First-principles data

| crystal | symmetry | theory | ΔHf [eV atom⁻¹] |
|---|---|---|---|
| RbSbO(OH)4 | #2 | r2SCAN | -1.40 |
| Rh3InSnS2 | #166 | r2SCAN | -0.61 |
| Ba4ScRe2O12 | #166 | r2SCAN | -2.80 |
| TaNbCrFe | P4mm | r2SCAN | 0.05 |
| SbNS2Cl6 | #71 | r²SCAN+rVV10 | -0.53 |
| Sc2Pd6B | #123 | r2SCAN | -0.75 |
| Ti5Co6Ni | #71 | r2SCAN | -0.31 |
| Pd5Pt3 | #166 | r2SCAN | -0.04 |